Computed values

With HSE06, we obtain for Cu4ScInAl2Se8 [Amm2] (remark: doubtful: it includes the strain energy of another functional's geometry) an energy of mixing from Cu2ScAlSe4 and Cu2InAlSe4 in the I-42m structure of 0.397 meV/atom.